Calculated properties

An In atom (bonded to 6 O; 2.69 Å from the defect) at interstitial H (charge +1; as a hydroxyl; nearest metals In at 2.4 Å, In at 2.7 Å, In at 2.7 Å, In at 2.8 Å and In at 2.8 Å) in In2O3 (amorphous) was studied in HSE06 on r2SCAN geometries (remark: such values missed their lab check, which had only other elements; a learned potential made the glass), where its QCC C_Q for In-115 equals -185 MHz. The etch step (*Ge)(*GeH)2GeBr + H2O(g) → (*Ge)(*GeH)GeBr(OH) + *GeH2 (H2O breaking the Ge-Ge chain bond) on H/Ge(110) at a coverage of one H on every top-layer Ge atom (periodic slab with a lateral area of 1.36 nm²) was studied in r2SCAN+rVV10, where its bond length d_Ge–O in the product for the bond formed in the reaction equals 1.80 angstrom and its bond length d_Ge–H in the product for the bond formed in the reaction equals 1.53 angstrom. Within rev-vdW-DF2, a single Cr atom adsorbed on monolayer 1T-PtS2 (remark: the same calculation in r2SCAN+rVV10 missed its lab check on metal adatoms; a closer site of lower spin may have been missed) is found to have an E_ads (vs. isolated atom, negative = bound) of -1.923 eV. (10-10) cleavage through a layer of substitutional Fe on Al sites in AlN (P63mc, no. 186) (wurtzite phase, Fe areal density 1.62 nm⁻², i.e. 1 per 4 in-plane primitive cells, no net charge, cleavage between atomic layers separated by 1.79 Å, mixed Al/N termination on each side) was studied in HSE06 on r2SCAN geometries (remark: not checked against measurements; may depend on the slab's thickness), where its E_seg per Fe atom (bulk → relaxed cleavage surface, negative values weaken cohesion) equals -0.56 eV, its relative change in relaxed W_sep vs. the pure crystal equals -3.1 % and its relaxed W_sep (total for the two surfaces) equals 4.53 J m-2. An O atom (bonded to 3 In and 1 Zn; 2.91 Å from the defect) at interstitial H (charge +1; as a hydroxyl; nearest metals Zn at 2.4 Å, Zn at 2.4 Å, In at 2.7 Å, In at 2.9 Å and Ga at 3.0 Å) in amorphous oxide with a metal composition of In:Ga:Zn = 3:1:1 was studied in HSE06 on r2SCAN geometries (remark: such values missed their lab check; a learned potential made the glass), where its ¹⁷O quadrupolar coupling constant C_Q equals -0.98 MHz. Within r2SCAN+rVV10, C_1 on Nb(110) is found to have a dTS(ad–Nb), shortest, lowest-barrier hop of 1.97 angstrom, a perpendicular height at the transition state for the most favourable hop, referenced to the clean surface's highest atom of 1.14 angstrom, a q_Bader at the saddle point of the easiest hop of -1.36 e and an absolute Hirshfeld spin moment of the adatom at the saddle point of the easiest hop of 0.00 μB. the O-centered Al₂O dangling bond near the monolayer MoS2–amorphous Al2O3 interface after H addition (in the amorphous Al2O3, 1.3 Å away from interface 1) was studied in r2SCAN+rVV10 (remark: one site in one model; the defect moves or rebonds away from this site; includes a wider rearrangement of the stack; its depth differs with its charge; a lower structure may be missing; not checked against measurements), where its energy released on binding a free H atom, Fermi level at the valence band maximum of monolayer MoS2 equals 4.42 eV. Within LAK on r2SCAN geometries, an O atom (bonded to 1 In, 1 Ga and 2 Zn at 1.86 to 2.44 Å) in amorphous oxide with a metal composition of In:Ga:Zn = 3:2:1 (defect-free, melt-quenched sample 7) (remark: such values missed their lab check; a learned potential made the glass) is found to have a ¹⁷O quadrupolar coupling constant C_Q of -1.56 MHz. Within r²SCAN, Co diffusion via vacancies in Ni3Si (Pm-3m, no. 221) (substitutional on the Ni site, paired with V_Ni) (remark: not checked against measurements) is found to have a solute–vacancy binding enthalpy at 0 K (positive when the pair is bound) of 0.03 eV. the gas-phase reaction cyclo[C(CHCHO)CHCHCHCH] → cyclo[C(CHCO)CHCHCHCH] + H was studied in ωB97M-V//PBE0-D3(BJ), where its enthalpy of reaction at 298 K equals 302.3 kJ mol⁻¹. One H2O molecule in amorphous Nb2O5 (at one cell's lowest site, centred 1.66 Å from the nearest atom of the undisturbed glass, closest contact H to O 1.54 Å, at rest) was studied in r2SCAN+rVV10 (remark: a learned potential made the glass; bonds of the glass change; for the intact gas, which may also react with the glass; counted from a lower form of the glass), where its net molecular charge (Bader) equals 0.06 e, its bond length (maximum over the molecule's bonds) equals 1.017 angstrom, its maximum atomic displacement of the glass equals 1.04 angstrom and its glass deformation energy E_def equals 0.98 eV. The reaction SiH3* → SiH2* + H* (further dissociation; following SiH3(NiPr2) → SiH3* + NiPr2*; the grafted Si is bonded to one O of the surface) on bare HfO2(-111) (monoclinic) (periodic cell with a 1.31 nm² cross section) was studied in HSE06-D3(BJ)//r2SCAN+rVV10 (remark: not checked against measurements), where its E_rxn equals 0.64 eV and its reaction energy (to the product, at the best site found) equals -0.26 eV. Within RPBE//r2SCAN+rVV10, the etch step CHF3(g) → CF2 (near the surface, with no covalent bond to it) + F (on 1 Ti) + H (on 1 O), with the surface's Ti-O parted (CHF3 breaking its C-F bond) on clean anatase TiO2(001) (lateral cell area of 1.28 nm²) (remark: not checked against measurements; the surface is metastable, as it has a lower form) is found to have an adsorption energy of the reactant in the initial state, negative when bound of 0.09 eV and a ΔE from the separated reactants to the product of 0.43 eV. A surface Cu atom (bonded to 9 Cu, and to In of the adsorbate; level with the adsorbate-free surface's top heavy atom; one of 3 alike) beside the adsorbed product of the step InMe3 → InMe2* + Me* on bare Cu(111) slab (surface coverage 1.14 nm⁻²) was studied in r2SCAN ΔSCF on r2SCAN+rVV10 geometries (remark: its lab check passed, but had no case like this; the product may have lower forms), where its binding energy of the Cu 2p3/2 photoemission line (zero at the Fermi level, calibrated using one measured line) equals 932.74 eV, its ΔEB(Cu 2p3/2) relative to the substrate line equals -0.06 eV, its ΔBE_initial(Cu 2p3/2) vs. substrate peak equals -0.08 eV and its final-state contribution to the Cu 2p3/2 core-level shift relative to the substrate peak equals 0.02 eV. Interstitial Mn in α-AlF3 (R-3c) was studied in r²SCAN (remark: the guest may have taken a host atom's site), where its QTAIM charge of the Mn atom with the defect in the +4 charge state equals 2.26 e, its QTAIM charge of the Mn atom with the defect in the +3 charge state equals 2.04 e and its QTAIM charge of the Mn atom with the defect in the -1 charge state equals -0.22 e. gaseous In(NH2)(NHtBu)2⁻ (doublet, anion of: amidobis(tert-butylamido)indium) was studied in ωB97X-D3(BJ), where its zero-point vibrational energy (ZPVE) equals 8.145 eV. Within RPBE ΔSCF on r2SCAN+rVV10 geometries, an N atom (in C2H6N; bonded to 2 C, and to 3 Ta of the surface) of reacted SiMe2(NMe2)2 (split into C4H12NSi (on Ta) and C2H6N (on Ta)) on bare θ-TaN(0001), ending in Ta (surface coverage 1.12 nm⁻²) (remark: its lab check passed, but had no case like this; the surface is metastable, as it has a lower form; other products may be lower) is found to have a binding energy of the N 1s photoemission line (zero at the Fermi level, calibrated using one measured line) of 399.45 eV and a ΔEB(N 1s) relative to the substrate line of 1.43 eV. dissociation of adsorbed cyclo[C(CH3)(SiI3)CHCHCHCH] into adsorbed MeCp and adsorbed SiI3 on Si-terminated ZrSi2(021), with axes c < a < b was studied in RPBE//rev-vdW-DF2, where its saddle-point energy with respect to the gaseous reactant equals 1.47 eV. sequential thermal exposure of Ni/Si-terminated NiSi(010) (axes b < a < c) to Ni(allyl)Cp and then SiH2Cl2 for NiSi ALD (doses: 10 Pa for 2 s then 100 Pa for 10 s, with 5 s purges) was studied in a mean-field microkinetic model on r2SCAN+rVV10//rev-vdW-DF2 (worse than guessing on published processes) (remark: this model missed its lab check; growth from the precursor alone may be false; the precursor already loosens a ligand as it lands; the model has no sink for the precursor's carbon, so any that stays limits growth; some by-products' volatility is assumed; saturation is unsure, as dense layers rebuild the surface; self-limited growth, off the film's composition, with solid SiC favoured), where its net GPC (Ni, 300 °C) equals 0.23 atoms/nm² and its net GPC (Si, 300 °C) equals 0.45 atoms/nm². An O atom (bonded to 1 Ga and 3 Zn at 1.82 to 2.07 Å) in amorphous oxide with a metal composition of In:Ga:Zn = 1:1:2 (defect-free, melt-quenched sample 7) was studied in LAK on r2SCAN geometries (remark: such values missed their lab check; a learned potential made the glass), where its ¹⁷O quadrupolar coupling constant C_Q equals -2.31 MHz. Within transition-state theory with Eckart tunneling on ωB97M-V//ωB97X-D3(BJ), the gas-phase abstraction Zn(CH3)2 + NH2 → Zn(CH2)(CH3) + NH3 is found to have a log10 of the per-collision reaction probability at 100 °C in the high-pressure limit of -7.3, a log10 of the per-collision reaction probability at 200 °C in the high-pressure limit of -6.7, a log10 of the per-collision reaction probability at 300 °C in the high-pressure limit of -6.2 and a log10 of the per-collision reaction probability at 400 °C in the high-pressure limit of -5.7. Within rev-vdW-DF2//r2SCAN+rVV10, the reaction Zr(OCH3)3* + F* + CH3OH(g) → Zr(OCH3)4* + HF(g) at the added Zr atom (originally bonded to 6 F) on β-ZrF4(100) with one added ZrF4 unit (1.54 nm² cell) (remark: not checked against measurements) is found to have a ΔE_uptake of the ligand of 0.27 eV. La substituting for Al neighboring an O self-interstitial in corundum (Al2O3) (charge -1, spin 1/2, about C1 symmetry, nucleus: Al with 7 O at 1.84 to 2.12 Å, 1.85 Å from the atom with the most spin) was studied in r2SCAN on HSE06 geometries (remark: this charge is never the stable one), where its ²⁷Al quadrupolar coupling constant equals 3.13 MHz and its net unpaired spin inside the atomic Voronoi polyhedron equals -0.006 electrons. Within r²SCAN, a freestanding [10-10]-oriented nanowire, 1.05 nm in diameter, of Re (P63/mmc, no. 194) (periodic cell containing 28 atoms) (remark: magnetic here, unlike the bulk, perhaps spuriously) is found to have a mean bond-length relaxation (d_relaxed − d_ideal)/d_ideal from the ideal cut of -2.2 % and a maximum internuclear distance across the wire of 9.5 angstrom. Within r²SCAN, RuSi (Pm-3m, no. 221) (under (123)[-1-11] shear, all other stress components relaxed) is found to have a Ru–Ru distance for the most elongated Ru–Ru neighbor pair under 0% shear strain of 2.913 angstrom, a Ru–Ru distance for the most elongated Ru–Ru neighbor pair under 1.4% shear strain of 2.926 angstrom, a Ru–Ru distance for the most elongated Ru–Ru neighbor pair under 3.5% shear strain of 2.948 angstrom, a Ru–Ru distance for the most elongated Ru–Ru neighbor pair under 7% shear strain of 2.991 angstrom, a Ru–Ru distance for the most elongated Ru–Ru neighbor pair under 10.5% shear strain of 3.042 angstrom and a Ru–Ru distance for the most elongated Ru–Ru neighbor pair under 14% shear strain of 3.099 angstrom. Within harmonic transition-state theory on rev-vdW-DF2, the reaction Al(CH3)2Cl* → Al(CH3)Cl* + CH3* on Al-terminated RuAl(100) precovered with 1.9 PF3 per nm² (1.07 nm² cell) (remark: this method missed its lab check on clean surfaces' barriers; an adsorbed state may be short-lived; the surface itself rearranges; may be too fast, as any rise to the separated fragments isn't counted) is found to have a log10(k1/s⁻¹), forward step, T = 200 °C of 6.0, a log10(k1/s⁻¹), forward step, T = 300 °C of 7.4 and a log10(k1/s⁻¹), forward step, T = 400 °C of 8.3. Within DD-PBE0, F at an interstitial site in amorphous In-Zn oxide (In:Zn = 1:3 at. ratio) (site average) (remark: a learned potential made the glass; not checked against measurements; a lower hop is often missed; one hop doesn't show how mobile it is) is found to have a minimum single-hop activation energy for F migration, q = -1 of 0.81 eV. Zn/Si co-substituted wurtzite GaN with cation-site fractions of 8.33% Zn and 8.33% Si ((0001) film, -2% biaxial strain, one Ga40Zn4Si4N48 SQS, lowest-barrier unconstrained switching path found, 48 f.u.) was studied in r2SCAN+rVV10, where its saddle-point volume per cation site equals 22.16 Å3, its ratio of lattice constants c/a at the transition state equals 1.719 and its calculated VBM–CBM gap (at the transition state) equals 2.06 eV. Within r2SCAN+rVV10, an unsupported (001) nanosheet comprising 6 cationic layers of m-HfO2 (P21/c) (Ca-doped on Hf sites in a 2×1 cell, 1 Ca and 1 O vacancy per 53 Å² cell, bare, dopants in the outermost cation layer) (remark: not checked against measurements) is found to have a ⟨ECoN⟩ of Ca of 4.0, a mean distance from Ca to its bonded neighbours of 2.292 angstrom, an average net Bader charge per Ca atom of 1.61 e, a smallest separation between calcium and a vacant oxygen site of 2.87 angstrom and a mean change in the vectors of bonds distant from the dopant sites of 0.02 angstrom. The reaction Si-O + HBr → Si-Br + H-O of one molecule with one Si-O bond in amorphous phase of Hf2Si2O5N2 (with the unreacted molecule next to a single site chosen for low TS energy (bond length 1.61 Å, attacked Si bound to 3 O and 1 N, leaving O bound to 2 Si at 176° to the bond)) was studied in r2SCAN+rVV10 (remark: a learned potential made the glass; other bonds change too), where its distance between the attacked Si and the leaving O equals 1.62 angstrom, its Si(attacked)–Br(molecule) distance equals 3.57 angstrom, its interatomic distance between the reacting molecule's Br and the migrating H equals 1.45 angstrom and its distance between the leaving-group oxygen and the transferring hydrogen equals 2.48 angstrom. atomic I adsorbed on Si-terminated C54-TiSi2(111) precovered with 1.7 C6H6 per nm² (1.82 nm² cell) was studied in RPBE//rev-vdW-DF2 (remark: the same calculation in rev-vdW-DF2 missed its lab check on clean surfaces; the clean surface's cell may differ in width), where its ΔΔE_ads vs. clean surface (positive = weaker binding) equals 0.03 eV. A surface Si atom (bonded to Cl, 2 Si and Ge; 3.4 Å below the adsorbate-free surface's top heavy atom) beside intact adsorbed RuO4 on Si0.5Ge0.5(100)-(2×1), with one Cl on each dimer atom (coverage 0.82 per nm²) was studied in r2SCAN+rVV10 (remark: one random arrangement of the alloy; at best metastable, as a reacted form is lower; a bond of the surface opens), where its bond distance R(Si–Cl) equals 2.11 angstrom, its d_min(Si–Si) equals 2.34 angstrom, its d_max(Si–Si) equals 2.39 angstrom and its bond distance R(Si–Ge) equals 2.40 angstrom.